DFT results

| compound | space group | case | method | remark | result |
|---|---|---|---|---|---|
| dissociation of CH<sub>3</sub>CCH<sub>2</sub>* into CH<sub>2</sub>CCH<sub>2</sub>* and H* on N-terminated ε-TaN(10-11) | - | - | RPBE//rev-vdW-DF2 | not checked against measurements | reaction energy relative to isolated adsorbed species, without coadsorbate interactions -0.78 eV |
| gas-phase formation of the bare Rh⁺ ion via e⁻ + Rh(CO) → Rh⁺ + CO + 2e⁻ | - | - | PBE0-D3(BJ)//ωB97X-D3(BJ) | not checked against measurements; an atom's spin-orbit lowering may be too small | minimum energy thermochemically required for the reaction at 0 K 9.72 eV |
| hexagonal close-packed ruthenium | - | v<sub>Ru</sub>–Al<sub>Ru</sub> pair, in the lowest form on its migration path | RPBE | a rival form or path lies close; the same calculation in PBEsol missed its lab check | V<sub>rel</sub> -3.1 Å3 |
| single-atom Na on a free-standing graphene monolayer with a 4-atom vacancy (central C + 3 first neighbours) | - | - | HSE06+rVV10 on r²SCAN+rVV10 geometries | the same calculation in r2SCAN+rVV10 missed its lab check | E<sub>b</sub> at the lowest-energy site, relative to the free atom (positive = bound) 2.61 eV; relative energy of the permeation transition state (reference: isolated atom) -1.81 eV; ΔE<sub>min</sub> (ref. adatom on pristine sheet) -1.81 eV; saddle-point energy for permeation through the sheet, relative to an adatom on the pristine sheet -1.01 eV |
| Cl-for-Si substitution at the Si-terminated CoSi<sub>2</sub>(111)/N-terminated TaN(0001) (WC-type) CSL interface | - | substituting for Si 2.0 Å from the interface plane, one solute atom per 0.86 nm², matched at 7:12 surface cells, rotated by 10.9°, TaN strained by -2.2% and -2.2% | r2SCAN | not checked against measurements; an idealized interface, with no sites tried inside the TaN; a lower structure may exist; the clean interface may be only metastable | E<sub>seg</sub> vs. substitutional solute in bulk CoSi<sub>2</sub> (E<sub>seg</sub> < 0: segregation favored) -1.38 eV |
| gas-phase reaction TiMe4 + H2O → TiMe3(OH) + CH4 | - | - | r²SCAN-D4//PBE0-D3(BJ) | not checked against measurements | ΔrH(298 K) -181.2 kJ mol⁻¹ |
| bare Cu(111) surface | - | ordered monolayer of the carboxylic acid C7HF5O2 (R-COOH → RCOO* + ½ H2, R = pentafluorophenyl), 3.04 molecules per nm², 1 per cell | optB88-vdW on rev-vdW-DF2 geometries | not checked against measurements | monolayer formation energy per molecule from the uncoated substrate and the vapor (negative values favorable) -1.23 eV |
| bond-breaking step that turns adsorbed CH<sub>3</sub>CH<sub>2</sub>CHC into adsorbed CH<sub>3</sub>CHCHC plus hydrogen adatom on Co/Si-terminated CoSi(100) | - | - | r²SCAN+rVV10//rev-vdW-DF2 | the same calculation in rev-vdW-DF2 missed its lab check; the slab's lower magnetic state isn't used | forward barrier E<sub>a</sub>,fwd, referenced to the adsorbed reactant 0.48 eV |
| amorphous InGaZnO4 of low density (4.75 g/cm³) | - | Zn atom (bonded to 4 O; 2.88 Å from the defect) at an O vacancy (charge +2; the missing O was bonded to 1 In, 1 Ga and 1 Zn; nearest metals In at 2.3 Å, Zn at 2.4 Å, Ga at 2.7 Å, Zn at 2.9 Å and Zn at 3.5 Å) | r2SCAN | such values missed their lab check; a learned potential made the glass; includes a lasting rearrangement of the glass; the sign means little, as η is near 1 | ⁶⁷Zn quadrupole coupling C_Q (eQV_zz/h) -23.5 MHz; electric field gradient asymmetry parameter 0.93 |
| Ga<sub>0.75</sub>Sc<sub>0.25</sub>N in the NaCl (B1) structure containing 8.33% yttrium on the metal sites | - | stress-free, one quasi-random Ga32Sc12Y4N48 cell | HSE06 on r²SCAN+rVV10 geometries | this method missed its lab check | calculated energy gap (counting any defect levels) 2.52 eV |
| native cobalt oxide, modelled as wurtzite CoO(0001) with 5.7 bridging OH/nm² | - | reaction [C2H3O2]* + Ru(tmm)(CO)3 → [C2H3O2]Ru(tmm)(CO)2* + CO (Ru(tmm)(CO)3 = tricarbonyl(trimethylenemethane)ruthenium) at a full inhibitor layer of acetic acid (bound by AcOH + OH* → C2H3O2* + H2O; 5.7 per nm²), 1.40 nm² cell | HSE06-D3(BJ)//r²SCAN+rVV10 | not checked against measurements; an unconfirmed saddle | transition-state level, with the zero of energy at the separated reactants 1.84 eV; activation energy from the adsorbed state 2.27 eV |
| the gas-phase dissociation SbCl2I → SbClI + Cl | - | - | B2GP-PLYP-D3(BJ)//ωB97X-D3(BJ) | not checked against measurements | bond dissociation energy (BDE) at 0 K 3.23 eV |
| (110)-oriented germanium in which every top surface atom carries one H atom | - | etch step (*Ge)(*GeH)2GeH + HF(g) + H2O(g) → (*Ge)(*GeH)2GeF + H2(g) + H2O(g) (HF replacing H, with H2O as the proton's relay), 1.36 nm² cell | r²SCAN+rVV10 | - | ZPE(TS) − ZPE(adsorbed reactant) -0.09 eV; change in zero-point energy from the separated reactants to the transition state 0.04 eV; ΔZPE for co-adsorption of both molecules prior to reaction 0.14 eV; ZPE(separated products) − ZPE(separated reactants) -0.13 eV |
| ferroelectric o-phase (Pca21) Hf<sub>0.5</sub>Zr<sub>0.5</sub>O<sub>2</sub> (111) layer between two grounded Ru (0001) contacts | - | 6 cation planes thick, ordered alloy, hcp Ru strained to fit the film, abrupt single-domain model, polarization counted from cubic fluorite, polarized from bottom to top, with one O vacancy just above cation plane 4 from the bottom (by its place in the cubic fluorite), on a site that is fourfold in the bulk, one per 45 Å², neutral cell | PBEsol on r²SCAN+rVV10 geometries | not checked against measurements | VFE (uncorrected, relative to O<sub>2</sub> at 0 K) 5.99 eV |
| amorphous Al<sub>2</sub>O<sub>3</sub> with 7.2×10¹⁴ OH/cm² | - | reaction MoCl5 → MoCl4* + Cl* at a full inhibitor layer of CF3C2H4SH (bound by CF3C2H4SH + OH* → C3H4SF3* + H2O; 2.7 per nm²), 1.11 nm² cell, gas at 10 Pa | transition-state theory on r²SCAN+rVV10 | not checked against measurements; a product has no bond to the surface, and might desorb; a surface atom is drawn up, over an unknown barrier; from a constrained structure, not a true saddle; one patch of a glass that a learned potential made; other bonds change too; the product can fall back, so it assumes a further step that takes 1 s; the slab has a lower form; with estimated vibrations | log₁₀ of the net reaction rate per surface site (s⁻¹) at 250 °C, side reactions ignored -2.2; log₁₀ of the net reaction rate per surface site (s⁻¹) at 400 °C, side reactions ignored -2.0; log₁₀ of the net reaction rate per surface site (s⁻¹) at 550 °C, side reactions ignored -4.1 |
| gaseous PH2(tBu) | - | name: (tert-butyl)phosphine | binary-encounter-Bethe (BEB) theory on Hartree-Fock orbitals with an ωB97M-V threshold | not checked against measurements | total electron ionization cross section at 70 eV 14.8 Å²; total electron ionization cross section at 100 eV 14.3 Å²; total electron ionization cross section at 200 eV 11.1 Å²; total electron ionization cross section at 500 eV 6.38 Å²; total electron ionization cross section at 1000 eV 3.84 Å² |
| gaseous GaMe2(OCH2CF3)⁺ | - | doublet, cation of: dimethyl(2,2,2-trifluoroethoxo)gallium | ωB97X-D3(BJ) | - | Hirshfeld charge q(Ga) 0.65 e; lowest net Hirshfeld charge of an individual CH₃ ligand 0.07 e; q<sub>max</sub> (Hirshfeld, single CH3 ligand) 0.26 e; Hirshfeld charge on the 2,2,2-trifluoroethoxo ligand 0.03 e; unpaired spin population on gallium from Hirshfeld analysis 0.13; min. Hirshfeld spin pop., single CH3 ligand 0.13 |
| amorphous In-Ga-Zn oxide (In:Ga:Zn = 1:1:2) | - | Zn atom (bonded to 4 O at 1.91 to 2.06 Å), defect-free, quenched sample 1 | HSE06 on r²SCAN geometries | such values missed their lab check; a learned potential made the glass | ⁶⁷Zn quadrupole coupling C_Q (eQV_zz/h) 22.2 MHz |
| the gas-phase dissociative ionization e⁻ + Nb(OEt)2 → Nb(OEt)⁺ + OEt + 2 e⁻ | - | - | PBE0-D3(BJ)//ωB97X-D3(BJ) | not checked against measurements; a structure keeps a stray imaginary mode | minimum energy thermochemically required for the reaction at 0 K 11.02 eV |
| hexagonal titanium | No. 194 | in shear on (0001) along [2-1-10], other stresses relaxed | RPBE | in r2SCAN the structure is unstable, or nearly so, even before it's strained; sensitive to the electronic smearing | true (Cauchy) shear stress when sheared by 1.4% 0.63 GPa; true (Cauchy) shear stress when sheared by 3.5% 1.57 GPa; true (Cauchy) shear stress when sheared by 7% 3.01 GPa; true (Cauchy) shear stress when sheared by 10.5% 4.18 GPa; true (Cauchy) shear stress when sheared by 14% 5.00 GPa; true (Cauchy) shear stress when sheared by 17.5% 5.40 GPa |
| tetragonal Ga2 Nb3 | No. 127 | r2SCAN structure | r²SCAN with spin–orbit coupling + Boltzmann transport with a constant relaxation time | the same calculation in r2SCAN missed its lab check on Hall coefficients for a constant mean free path; so anisotropic that a polycrystal's value can lie far from the mean | ordinary low-field Hall coefficient R<sub>H</sub> for B ∥ a at 295 K (negative for electrons) 3.98 ×10⁻¹⁰ m³/C; ordinary Hall resistivity per unit field ρ<sub>H</sub>/B at 295 K for weak B along c (negative for electron-like conduction) -1.25 ×10⁻¹⁰ m³/C; low-field ordinary Hall constant at 295 K, averaged over field directions (positive if hole-like) 2.24 ×10⁻¹⁰ m³/C |
| gaseous MoCl(OEt)⁻ | - | sextet, anion of: chloro(ethoxo)molybdenum | ωB97M-V//ωB97X-D3(BJ) | - | ΔE<sub>elec</sub> (quartet − sextet) 0.24 eV |
| BBr<sub>2</sub> adsorbed on the Mo(321) surface | - | - | optB88-vdW//rev-vdW-DF2 | the same calculation in rev-vdW-DF2 missed its lab check; some starts fell apart, so it may be short-lived | energy of formation from HBr(g), BH<sub>3</sub>(g) and H<sub>2</sub>(g) -3.44 eV |
| the reaction C2H2* → 2 CH* on Ir(111) precovered with 3.9 C per nm² | - | 1.03 nm² cell | optB88-vdW//rev-vdW-DF2 | not checked against measurements; the search may have missed a lower arrangement of the layer | reaction energy relative to isolated adsorbed species, without coadsorbate interactions -0.18 eV |